First-principles data

* CdZn7S5Se3 [P3m1], on the lattice of MgZn7S5Se3: HSE06 computed band gap 1.94 eV
* cuprite Cu2O, +3% equibiaxial strain in (110), other strain components zero: r²SCAN computed band gap 0.63 eV; vs observed: unstrained Cu2O (Pn-3m): band gap 2.2 eV (0 K)